Simulation summary

Crystal & Space group & Functional & Remark & Result \\
\hline
ZrO$_{2}$ & Pca2$_{1}$ & DFT (PBE) & doubtful & electron effective mass 2.18 m_e \\
GaYN2 & P3m1 & PET-OMAD-S (machine-learned potential) & - & atomic volume 14.6 Å^3/atom \\
WIrO4 & Cmmm & DFT-LDA & - & average DOS within approximately ±0.2 eV of the Fermi level 0.269 states/eV per atom \\
LuTaO$_{4}$ & Pc & DFT (PBE) & - & calculated energy gap 3.59 eV \\